{"compound": "NH3-promoted Si–C hydrolysis in water of Si(OSiH3)2(OH)-CH3 (a cluster model of low-k organosilicate glass)", "system": "with 3 extra explicit water molecules and 1 M etchant, via an associative route", "method": "r2SCAN-D4/SMD//B3LYP-D4", "remark": "this method missed its lab check; the change with temperature is unreliable", "log10 of the Eyring rate per bond in s⁻¹ (80 °C, 1 mol/L of etchant)": -11.0}
{"compound": "HF2⁻ attack on a Ge(SiH3)(OH)2-SiH3 cluster representing SiGe with Ge–Si bond rupture in aqueous medium", "system": "with 6 extra explicit water molecules and 1 M etchant, via an associative route", "method": "LC-ωPBE-D3(BJ)/SMD//B3LYP-D4", "remark": "this method missed its lab check; the change with temperature is unreliable; ωB97M-V's barriers for Ge and SiGe are far above those from measured etch rates", "log10 of the Eyring rate per bond in s⁻¹ (80 °C, 1 mol/L of etchant)": -10.7}